Simulation summary

According to HSE06, an aluminum-site vacancy in ordered Ga0.75Al0.25P in No. 121 has a transition level above valence band (+3/+1) of 0.59 eV, a transition level below conduction band (+3/+1) of 1.69 eV, a transition level above valence band (+1/-2) of 1.18 eV, a transition level below conduction band (+1/-2) of 1.11 eV, a transition level above valence band (-2/-3) of 1.48 eV and a transition level below conduction band (-2/-3) of 0.81 eV.
At the HSE06 level, a fluorine interstitial defect complexed with zirconium-site silicon in baddeleyite (ZrO2) (remark: Si_Zr–F_i(+1) can rearrange into a lower defect; Si_Zr–F_i can rearrange into a lower defect; the host may rearrange around Si_Zr–F_i(+1); the host may rearrange around Si_Zr–F_i(+2)) shows a transition level above valence band (+2/+1) of 0.43 eV and a transition level below conduction band (+2/+1) of 4.78 eV.
At the r²SCAN+rVV10 with HSE06 band edges level, an arsenic-site vacancy in K3Ag3As2 in No. 166 shows a transition level above valence band (+1/0) of 1.49 eV and a transition level below conduction band (+1/0) of 0.15 eV.
At the r²SCAN with HSE06 band edges level, strontium-site lanthanum in Sr2BiV3O11 in No. 2 (Wyckoff position 2i (0.15, 0.25, 0.48)) (remark: further charges may be stable) shows a transition level above valence band (+1/0) of 2.96 eV and a transition level below conduction band (+1/0) of 1.09 eV.
According to HSE06, Sn vacancy in cubic BaSnO3 in Pm-3m has a transition level above valence band (+4/+3) of 0.31 eV, a transition level below conduction band (+4/+3) of 2.20 eV, a transition level above valence band (+1/-1) of 1.40 eV, a transition level below conduction band (+1/-1) of 1.11 eV, a transition level above valence band (-1/-4) of 1.55 eV and a transition level below conduction band (-1/-4) of 0.96 eV.
At the r²SCAN+rVV10 with HSE06 band edges level, sulfur-site nitrogen in SnGeS3 in No. 14 (atomic position 4e: 0.05, 0.68, 0.92) (remark: further charges may be stable) shows a transition level above valence band (0/-1) of 0.19 eV and a transition level below conduction band (0/-1) of 1.98 eV.
According to r²SCAN+rVV10 with HSE06 band edges, indium-site tin in Ag2InAlSe4 in No. 82 has a transition level above valence band (+1/0) of 1.29 eV, a transition level below conduction band (+1/0) of 0.31 eV, a transition level above valence band (0/-1) of 1.49 eV and a transition level below conduction band (0/-1) of 0.11 eV.
At the HSE06 level, antisite yttrium on the germanium sublattice in pyrochlore Y2Ge2O7 in No. 227 (remark: further charges may be stable) shows a transition level above valence band (+1/0) of 0.18 eV, a transition level below conduction band (+1/0) of 5.01 eV, a transition level above valence band (0/-1) of 0.90 eV and a transition level below conduction band (0/-1) of 4.28 eV.
According to DD-RSH-CAM, antisite zinc on the sulfur sublattice in ordered Mg0.25Zn0.75S in No. 215 (remark: further charges may be stable) has a transition level above valence band (+4/+2) of 0.83 eV, a transition level below conduction band (+4/+2) of 3.54 eV, a transition level above valence band (+2/+1) of 2.61 eV, a transition level below conduction band (+2/+1) of 1.75 eV, a transition level above valence band (+1/0) of 2.64 eV and a transition level below conduction band (+1/0) of 1.72 eV.
According to DD-RSH-CAM, Li on Cd's site in CdSnAsP in I212121 has a transition level above valence band (0/-1) of 0.03 eV and a transition level below conduction band (0/-1) of 0.75 eV.
At the DD-RSH-CAM level, a sulfur-site vacancy in La3AgSiS7 in No. 173 (Wyckoff position 6c at (0.12, 0.59, 0.77)) (remark: further charges may be stable) shows a transition level above valence band (+2/0) of 1.88 eV and a transition level below conduction band (+2/0) of 1.21 eV.
At the HSE06 level, antisite bismuth on the copper sublattice in BiCuOSe in No. 129 (remark: further charges may be stable) shows a transition level above valence band (+2/+1) of 1.13 eV, a transition level below conduction band (+2/+1) of 0.00 eV, a transition level above valence band (+1/0) of 1.13 eV and a transition level below conduction band (+1/0) of 0.00 eV.
According to r²SCAN with HSE06 band edges, antisite nitrogen on the boron sublattice in w-BN in No. 186 has a transition level above valence band (-1/-2) of 5.10 eV and a transition level below conduction band (-1/-2) of 1.43 eV.
At the DD-RSH-CAM level, an oxygen-site vacancy in Sr2Al2O5 in No. 46 (Wyckoff position 8c at (0.01, 0.75, 0.25)) (remark: further charges may be stable) shows a transition level above valence band (+2/+1) of 4.28 eV, a transition level below conduction band (+2/+1) of 2.03 eV, a transition level above valence band (+1/0) of 4.96 eV and a transition level below conduction band (+1/0) of 1.35 eV.
At the HSE06 level, N on Te's site in Cs2Te2 in Pbam shows a transition level above valence band (+1/0) of 0.28 eV, a transition level below conduction band (+1/0) of 1.55 eV, a transition level above valence band (0/-1) of 1.25 eV and a transition level below conduction band (0/-1) of 0.58 eV.
According to HSE06, lanthanum-site magnesium in La3Mo4O16F in No. 2 (Wyckoff position 2i (0.22, 0.72, 0.38)) (remark: further charges may be stable) has a transition level above valence band (0/-1) of 1.03 eV and a transition level below conduction band (0/-1) of 4.06 eV.
According to DD-RSH-CAM, oxygen-site sulfur in LiTlHPO3 in No. 5 (Wyckoff position 4c at (0.15, 0.56, 0.59)) has a transition level above valence band (+1/0) of 1.62 eV and a transition level below conduction band (+1/0) of 4.73 eV.
According to r²SCAN, interstitial H next to interstitial H in Si2N2O in Cmc21 (remark: the host may rearrange around H_i–H_i(-2)) has a transition level above valence band (0/-2) of 4.84 eV.
According to HSE06, zinc-site nickel in La3ZnGaSe7 in No. 173 has a transition level above valence band (0/-1) of 0.60 eV, a transition level below conduction band (0/-1) of 1.85 eV, a transition level above valence band (-1/-2) of 1.98 eV and a transition level below conduction band (-1/-2) of 0.47 eV.
According to DD-RSH-CAM, mercury-site lithium in defect chalcopyrite HgAl2Se4 (remark: further charges may be stable) has a transition level above valence band (+1/0) of 0.54 eV, a transition level below conduction band (+1/0) of 2.36 eV, a transition level above valence band (0/-1) of 0.62 eV and a transition level below conduction band (0/-1) of 2.28 eV.
At the r²SCAN with HSE06 band edges level, a hydrogen interstitial defect in MoO3 in No. 33 shows a transition level above valence band (+1/0) of 3.06 eV and a transition level below conduction band (+1/0) of 0.02 eV.
According to DD-RSH-CAM, a molybdenum-site vacancy in Bi3InMo2O12 in No. 15 (remark: further charges may be stable) has a transition level above valence band (+1/-2) of 2.06 eV, a transition level below conduction band (+1/-2) of 2.66 eV, a transition level above valence band (-2/-6) of 3.19 eV and a transition level below conduction band (-2/-6) of 1.52 eV.
At the r²SCAN+rVV10 with HSE06 band edges level, a sulfur interstitial in Ba3TiS5 in No. 140 shows a transition level above valence band (+2/+1) of 0.03 eV, a transition level below conduction band (+2/+1) of 2.18 eV, a transition level above valence band (+1/0) of 0.32 eV, a transition level below conduction band (+1/0) of 1.89 eV, a transition level above valence band (0/-2) of 1.93 eV and a transition level below conduction band (0/-2) of 0.27 eV.
At the DD-RSH-CAM level, Hg on Cd's site in MgHgCd2S4 in I-42m shows a transition level above valence band (+2/0) of 0.35 eV and a transition level below conduction band (+2/0) of 2.45 eV.